DFT results

[hybrid DFT (HSE06)] DyAl3Cl12 (P3112), Mg on Dy's site (remark: 4f levels left out): (1+/0) donor level above the valence band = 0.35 eV, (1+/0) donor level below the conduction band = 5.36 eV, (0/1-) acceptor level above the valence band = 1.13 eV, (0/1-) acceptor level below the conduction band = 4.58 eV